According to RPBE//r2SCAN+rVV10, the reaction H(surface) + 1/2 I2(g) → I(surface) + 1/2 H2(g) on I-substituted H/4H-SiC(0001) (one H atop each outermost Si, 12.2 H per nm² replaced) (0.98 nm² surface cell) (remark: r2SCAN+rVV10 missed its lab check on metals; a rebuilt layer, which a real surface needn't reach; on the hexagonally stacked one of this polytype's two terraces) has a mean reaction energy (from zero up to this coverage) of 1.04 eV.

According to HISS, interstitial Si near the interface of Si4O5N2 on Si(001) (interface 1, 0.3 Å into a-Si4O5N2, charge +2: bonded to 1 N + 3 Si, charge -2: bonded to 1 O + 2 Si) (remark: one site in one model; one charge is only metastable; includes a wider rearrangement of the stack; a charge may be bound only by the small cell; the same calculation in HSE06 missed its lab check) has a transition level above valence band of Si (0/-1) of 3.06 eV.

At the DFT-r2SCAN level, the Si DB (back-bond neighbors: 1 Ge, 1 O, 1 Si) near the SiO2/strained Si0.5Ge0.5(001) interface (in-plane lattice constant of Si) (0.7 Å into the Si0.5Ge0.5 from interface 2, total charge 0, reaction: Si• + HF → Si-F + H) (remark: one path at one site in one model; the released atom ends up bonded, not free; an end point may not be fully relaxed; the climb out of an intermediate well exceeds this barrier; more than one step, with one saddle converged; the path dips below its start; not checked against measurements) shows a forward barrier of 0.19 eV.

At the r2SCAN molecular dynamics level, one impact of a neutral 25 eV Ar atom on monoclinic-phase HfO2(-111) without adsorbates (incidence angle 30° to the normal, impact parameters 1.97 Å (O, 1.0 Å below the top) and 0.48 Å (Hf, 1.5 Å below the top), 0 K, depth zero at the highest host atom, positive inward, negative outward) (remark: one trajectory, not a mean) shows a kinetic energy of the slab (at 1.2 fs) of 0.00 eV, a kinetic energy of the slab (at 7.1 fs) of 0.00 eV, a kinetic energy of the slab (at 13 fs) of 0.00 eV, a kinetic energy of the slab (at 18.9 fs) of 0.00 eV, a kinetic energy of the slab (at 24.9 fs) of 0.05 eV and a kinetic energy of the slab (at 30.9 fs) of 0.34 eV.

According to optB88-vdW//rev-vdW-DF2, the reaction HCOOH* → CHOH* + O* on Ru(10-15) precovered with 1.8 (Cp) per nm² (1.69 nm² cell) (remark: not checked against measurements) has a reaction energy (each species adsorbed separately) of -0.87 eV.

At the r2SCAN+rVV10 level, the band of the antisymmetric deformation of CH3 bonded to N (8 modes per cell) at the reacting site after the step O-Mo(NMe2)3* → O-MoH(NMe2)2* + MeN=CH2 (earlier: Mo(NMe2)4 binds at O-H and loses NMe2 as HNMe2) on α-cristobalite SiO2(101) with 4.9 single silanols per nm² (1.6 nm² cell) (remark: such values missed their lab check in r2SCAN+rVV10; the product may have lower forms) shows a harmonic wavenumber of the band's lowest mode of 1431 cm-1, a harmonic wavenumber of the band's highest mode of 1501 cm-1, a harmonic wavenumber (as seen by a field normal to the surface) of 1481 cm-1 and a harmonic wavenumber (as seen by a field parallel to the surface) of 1460 cm-1.

At the optB88-vdW//rev-vdW-DF2 level, MoBr4 adsorbate on tetragonal MoSi2(112) (Si termination) precovered with CH3 at 6.5 nm⁻² (surface cell area 1.24 nm²) (remark: the same calculation in rev-vdW-DF2 missed its lab check on clean surfaces; the surface itself rearranges; the layer rearranges into a higher form than its reference, and a lower one may exist; an adsorbed state may be short-lived; the layer has a lower arrangement that the search missed; may include a further rebuilding of the surface) shows an adsorption energy (negative if bound) of -0.35 eV.

At the r2SCAN with semicore states level, an O atom (bonded to 1 Ga and 2 Zn at 1.83 to 1.94 Å) in amorphous Ga-Zn oxide (Ga:Zn = 5:1) (defect-free, quenched sample 5) (remark: such values missed their lab check; a learned potential made the glass) shows a quadrupole coupling C_Q of ¹⁷O of 4.60 MHz.

At the optB88-vdW on rev-vdW-DF2 geometries level, an ordered monolayer of the alcohol C10H5F17O (R-OH → RO* + ½ H2, R = 1H,1H,2H,2H-perfluorodecyl) on bare Rh(111) substrate (remark: this kind of calculation missed its lab check) shows a packing density with the lowest energy per molecule (out of 2.3, 2.68 and 3.22) of 2.68 molecules/nm².

At the HSE06 on r2SCAN geometries level, an In atom (bonded to 5 O and 1 H; to 5 O without the defect; 2.14 Å from the defect) at interstitial H (charge -1; as H on metal; nearest metals Ga at 1.8 Å, In at 2.1 Å, In at 2.3 Å, In at 3.0 Å and Ga at 3.3 Å) in amorphous In-Ga oxide (In:Ga = 1:1) (remark: such values missed their lab check, which had only other elements; a learned potential made the glass; usually not the lowest form at this charge) shows a quadrupole coupling C_Q of ¹¹⁵In of -171 MHz.

At the ωB97M-V/SMD//B3LYP-D4 level, the aqueous reaction HCl + Ge(OH)(OGeOH) → GeCl(OH) + Ge(OH)2 (undissociated molecules at 1 mol/L in pure water, no explicit solvent) (remark: checked against only a few measurements) shows a Gibbs energy of reaction at 25 °C of -45.2 kJ/mol and an electronic energy of reaction of -43.6 kJ/mol.

At the HSE06 on r2SCAN geometries level, carbon-doped InSb (F-43m) with a dopant concentration of 9.0×10²⁰ atoms/cm³ (6.25% of the antimony replaced) (ordered neutral dopants, r2SCAN+rVV10 lattice parameters of the pristine host, spin-orbit coupling neglected) (remark: not checked against measurements) shows a Fermi level below the valence band edge (undoped host with as many holes in rigid bands) of 0.313 eV and a density of states at the Fermi level (undoped host with as many holes in rigid bands) of 4.7e+21 per eV per cm³.

According to HSE06+rVV10 on r2SCAN+rVV10 geometries, a single Mn adatom on free-standing monolayer h-BN with one B monovacancy under 4% biaxial tensile strain (remark: the same calculation in r2SCAN+rVV10 missed its lab check) has a binding energy (at its deepest site, against the free atom, positive if bound) of 8.00 eV, an energy relative to the free atom (at the transition state for passing through) of -7.88 eV, an energy relative to an adatom on the pristine sheet (at its deepest site) of -7.83 eV and an energy relative to an adatom on the pristine sheet (at the transition state for passing through) of -7.71 eV.

At the DFT-r2SCAN level, a Ga atom (bonded to 5 O; 3.77 Å from the defect) at an O vacancy holding one H (charge -1; as H on metal; the missing O was bonded to 3 Ga; nearest metals Ga at 1.4 Å, Ga at 1.5 Å, Ga at 2.6 Å, Ga at 2.8 Å and Ga at 3.4 Å) in glassy Ga2O3 (remark: not checked against measurements; a learned potential made the glass; the structure isn't a minimum in HSE06; metals trap two of the electrons; without the cell's charged background, about 0.2 eV higher per unit of positive charge; with the core hole its sign may differ) shows an initial-state Ga 1s binding-energy shift (relative to its element's mean in the defect-free film) of -0.13 eV and an initial-state Ga 1s binding-energy shift (relative to the same atom without the defect) of -0.01 eV.

At the r2SCAN on HSE06 geometries level, a Cr_Zr center in monoclinic zirconia (charge +1, spin 1/2, about C1 symmetry, nucleus: Zr with 7 O at 2.06 to 2.31 Å, 3.33 Å from the atom with the most spin) (remark: not checked against measurements) shows a quadrupole coupling eQVzz/h of ⁹¹Zr of -32.3 MHz.

According to HSE06 on r2SCAN geometries, an O atom (bonded to 1 In and 3 Ga; 2.52 Å from the defect) at an O vacancy holding one H (charge +1; as H on metal; the missing O was bonded to 1 In and 2 Ga; nearest metals Ga at 1.9 Å, In at 2.3 Å, Ga at 2.5 Å, Ga at 2.8 Å and Ga at 3.5 Å) in a-InGaO (In:Ga = 1:2) (remark: such values missed their lab check; a learned potential made the glass) has a quadrupole coupling C_Q of ¹⁷O of 1.87 MHz.

At the r2SCAN-D4/SMD//B3LYP-D4 level, OH⁻-induced Ge–Ge cleavage of Ge(GeH3)(OH)2-GeH3 in water (cluster model for Ge) (4 extra explicit H2O, [etchant] = 1 M, associative pathway) (remark: this method missed its lab check) shows a Gibbs energy of the product complex relative to the separated reactants (25 °C) of -4.2 kJ/mol.

At the rev-vdW-DF2 level, the bond scission of adsorbed AlCl3 that gives AlCl2* and Cl* on nickel (111) (remark: this method missed its lab check; it probably has a faster way to split; DFT didn't follow the whole path) shows an activation barrier from the adsorbed reactant of 0.01 eV and an energy of the transition state relative to the gas-phase reactant of -1.81 eV.

At the DFT (LDA) level, layered hexagonal (held flat) GaN with Ca on 8.33% of the cation sites and Hf on 8.33% of the cation sites (clamped to the wurtzite phase's (0001) plane at 0% biaxial strain, one quasi-random Ga40Ca4Hf4N48 cell) (remark: not checked against measurements) shows an energy relative to the wurtzite film of 433.0 meV per formula unit.

At the DFT-r2SCAN level, a Ge vacancy near the interface of Al2O3 on Ge(001) (3.3 Å into the Ge from interface 1, the upper (001) face of Ge against Al2O3, at a site bonded to 4 Ge) (remark: one site in one model; the defect moves or rebonds away from this site; its rebonding leaves an atom further out short of a bond; not converged with the cell's size; a charge may be bound only by the small cell; the same calculation in HSE06 missed its lab check) shows an effective correlation energy U (charge -2) of 0.29 eV.

According to DFT-r2SCAN, an O atom (bonded to 1 In, 1 Ga and 2 Zn; 3.99 Å from the defect) at an O vacancy (charge +2; the missing O was bonded to 1 In, 1 Ga and 1 Zn; nearest metals Zn at 1.9 Å, In at 2.2 Å, Zn at 2.5 Å, Ga at 3.1 Å and Zn at 3.4 Å) in amorphous InGaZnO4 (cooled at 270 K/ps) (remark: not checked against measurements; a learned potential made the glass; includes a lasting rearrangement of the glass; without the cell's charged background, about 0.2 eV higher per unit of positive charge; with the core hole its sign may differ) has an initial-state O 1s binding-energy shift (relative to its element's mean in the defect-free film) of 0.26 eV and an initial-state O 1s binding-energy shift (relative to the same atom without the defect) of 0.37 eV.

At the LC-ωPBE-D3(BJ)/SMD//B3LYP-D4 level, the Hf-O hydrolysis step in acidic wet etching of HfO2 (modeled by the Hf(OH)3-OHf(OH)3 cluster) with aqueous H3O⁺ (hydrolysis in 1 M etchant with 4 extra explicit solvent waters) (remark: this method missed its lab check; the change with temperature is unreliable; the metal has fewer neighbors than in many solids, so may react far more easily than its film; the metal may hold too few waters; ωB97M-V's barriers on metals are below measured ones; forms with a further bridge, which can be much lower, were left out) shows a log10 of the Eyring rate per bond in s⁻¹ (80 °C, 1 mol/L of etchant) of 4.0 and a log10 of the Eyring rate per bond in s⁻¹ (160 °C, 1 mol/L of etchant) of 5.5.

At the harmonic transition-state theory on RPBE//rev-vdW-DF2 level, the reaction Al(dmap)(CH3)2* → Al(dmap)(CH3)* + CH3* on Al-terminated NiAl(100) (dmap: 1-dimethylamino-2-propoxide) (remark: no saddle, as the path falls straight to the products) shows a log10 of the forward rate constant in s⁻¹ (200 °C) of 13.0, a log10 of the forward rate constant in s⁻¹ (300 °C) of 12.9, a log10 of the forward rate constant in s⁻¹ (400 °C) of 12.9, a log10 of the backward rate constant in s⁻¹ (300 °C, per site at unit coverages) of 4.6 and a log10 of the reaction probability per collision from the gas (300 °C) of -2.1.

At the r2SCAN+rVV10 on r2SCAN geometries level, an Co atom inserted into amorphous ZnSnO3 (defect charge +3, E_F at mid-gap, mean over cells (lowest-energy site in each)) (remark: not checked against measurements; a learned potential made the glass) shows a solution energy (against bulk Co) of -1.76 eV and a solution energy (against a free Co atom) of -6.65 eV.